Simulation summary

With r2SCAN meta-GGA, we obtain for substitutional Li on the Zn site (site 3 of 3) in ordered Mg₀.₂₅Zn₀.₇₅S₀.₇₅Te₀.₂₅ (Pm) (16.7% Li) a calculated HOMO-LUMO gap of 0.000 eV.
Calculations on substitutional Pb on the As site (3-fold site) in As₄Se₃ (R3̄m) (1 in 28) with HSE06+D3(BJ) yield a calculated HOMO-LUMO gap of 0.000 eV.
Calculations on substitutional Sb on the Se site (site 2 of 4) in ordered In₀.₂₅Ga₀.₇₅Se (Pmm2) (1 in 16) with HSE06+D3(BJ) yield a calculated HOMO-LUMO gap of 0.000 eV.
Calculations on a neutral Cs vacancy in Cs₂Pd₂CoS₄ (cesium palladium cobalt sulfide) (Fmmm) (36-atom cell) with HSE06 hybrid DFT yield a calculated HOMO-LUMO gap of 1.358 eV, a net spin magnetization integrated over the cell of 5 μ_B and a maximum local spin moment of 1.977 μ_B.
Calculations on a neutral In vacancy (site 6 of 8) in ordered InP₀.₅As₀.₃₇₅Sb₀.₁₂₅ (Cm) (32-atom cell) with vdW-DF3-opt2 yield a calculated HOMO-LUMO gap of 0.000 eV.
Calculations on Se substituting for Al in 2H-CuAlO2 (P63/mmc) (1 in 8) with MVS yield a calculated HOMO-LUMO gap of 0.446 eV.
Calculations on a neutral Sr-on-Te antisite in SrGa2Se2Te2 (Cccm) (28-atom cell) with HSE06 hybrid DFT yield a calculated HOMO-LUMO gap of 0.631 eV.
Calculations on a neutral Br vacancy in Fr2PoCl4Br2 (I4/mmm) (36-atom cell) with B1WC yield a calculated HOMO-LUMO gap of 1.626 eV, a net spin magnetization integrated over the cell of 1 μ_B and a maximum local spin moment of 0.327 μ_B.